When ScZrCoSi2 (space group C2/m) is calculated with r²SCAN, the formation energy is -0.9 eV/atom.
When PdAu₂Zn₆ (space group C2/m) is calculated with PET-MAD-S 1.6 (machine-learned potential), the lowest optical phonon at the zone centre (negative if imaginary) is 61.92 cm⁻¹.
We ran MS-B86bl on a neutral Zr-on-Hf antisite defect in Hf₃Zr₃NiSb₂ (space group P31m) (pure-element reservoirs, 27-atom supercell) (remark: doubtful: it includes the strain energy of another functional's geometry) and found that its formation energy is 0.0 eV.
We ran r2SCAN+D3(BJ) on 6H-PbI2 (space group P3m1) and found that its formation energy is -1.0 eV/atom. As measured, PbI2 (CdI2 type, P-3m1) has a formation enthalpy of -41.85 kcal/mol (298 K).
We ran r²SCAN on Na replacing Sr in SrCa₃O₄ (space group Pm3̄m) (1-in-4 replacement) and found that its net spin moment of the cell is 1 μB and its largest spin moment on one atom is 0.111 μB.
We ran PET-MAD-S 1.6 (machine-learned potential) on Hf₂W₁₀Mo₉C₂₁ (space group P31m) (closely spaced impurity pair) and found that its interaction energy of the pair (negative for attraction) is 0.329 eV.
When YbNi₂P₂ (space group Fmmm) is calculated with r²SCAN (remark: doubtful: the average over energy may be far from the value at the Fermi level itself, and can even change the other way), the density of states within about 0.4 eV of the Fermi level is 1.743 states/eV per atom.
When AgCu₅(110) surface (space group P4/mmm) (d_slab = 3.7 Å) is calculated with DFT-LDA, the density of states within about 0.2 eV of the Fermi level is 0.318 states/eV per atom.
When Cs₃RbPd₂H₈ (space group P4̄) is calculated with WC (remark: doubtful: it includes the strain energy of another functional's geometry), the energy of mixing from Cs2PdH4 and Rb2PdH4 in the P42/mnm structure is 1.794 meV/atom.
When Sn₃SbBi₃ (space group P1̄) is calculated with PET-OMat-S (machine-learned potential), the shear modulus (Hill average) is 14.76 GPa, the Young's modulus (Hill average) is 39.70 GPa and the Poisson's ratio (Hill average) is 0.345.
We ran r²SCAN on TiPtAuCu(100) surface (space group I4̄m2) (d_slab = 11.7 Å) (remark: doubtful) and found that its density of states within about 0.2 eV of the Fermi level is 0.699 states/eV per atom.
We ran N12 on HfTiZr₂Co₂Si₄ (space group C222) and found that its formation energy is -0.8 eV/atom.
When a neutral Sn-on-Ca antisite defect (site 1 of 2) in Ca₂SnBiO₆ (space group R3) (pure-element reservoirs, 30-atom supercell) is calculated with GGA-PBEsol, the formation energy is 1.4 eV.
We ran GGA-PBEsol on ZnCdSe₄ (space group P2₁/c) and found that its longitudinal speed of sound in a polycrystal is 3.937 km/s, its transverse speed of sound in a polycrystal is 1.976 km/s and its elastic Debye temperature is 235.3 K.
We ran r²SCAN on the (112̄0) surface plane of barium hexafluoronickelate(IV) (space group R3̄m) (d_slab = 3.7 Å) and found that its electron affinity is 6.6 eV.
We ran SOGGA on a neutral vacancy on the Sb sublattice (9-fold site) in ZrSb (space group Cmcm) (36-site supercell) and found that its density of states within about 0.4 eV of the Fermi level is 0.675 states/eV per atom.
We ran optB88-vdW on Pt substituting for Hf in rock-salt HfC (space group Fm-3m) (1 in 16) and found that its density of states within about 0.4 eV of the Fermi level is 0.145 states/eV per atom.
We ran N12-SX on MgCd₃STe₃ (space group P3m1) and found that its calculated smallest direct gap is 1.695 eV and its hole mass (harmonic mean over directions) is 0.314 m_e.
When tetratantalum hafnium pentacarbide (space group I4/m) is calculated with GGA-PBEsol, the bulk modulus is 326 GPa.
We ran GGA-PBEsol on Pt₂NiAgAl₆(112̄0) surface (space group P3m1) (d_slab = 6.3 Å) and found that its surface energy is 1.5 J/m2.
We ran PET-OMAD-S (machine-learned potential) on CaInAs (space group P4/nmm) and found that its lowest optical phonon at the zone centre (negative if imaginary) is 40.87 cm⁻¹.
When MgZnSi₂N₄ (space group I4̄) is calculated with HSE, the density is 4.037 g/cm³, the mean distance to the nearest neighbour is 1.825 Å, the mean distance from Zn to its 4 nearest neighbours is 2.064 Å and the mean distance from Mg to its 4 nearest neighbours is 2.070 Å.
We ran GGA-PBEsol on Hf₄C₂AsTe(112̄0) surface (space group P6̄m2) (d_slab = 8.6 Å) and found that its density of states within about 0.2 eV of the Fermi level is 0.445 states/eV per atom.
When the (010) surface of MgLa2IrO6 (space group P21/c) (11.2 Å film) is calculated with r2SCAN+D3(BJ) (remark: doubtful: it includes the strain energy of another functional's geometry), the surface energy is 1.7 J/m2.